Computed values

Calculations on a vacant Te site (Va_Te) in zinc blende CdTe in F-43m (charge +2, atom: Te with 4 Cd at 2.76 to 2.88 Å, 4.7 Å from the defect) with HSE06 ΔSCF on r²SCAN geometries (remark: such values missed their lab check, which had only other elements) yield a Te 3d core-level shift (CLS) referenced to the ideal bulk crystal of 0.60 eV.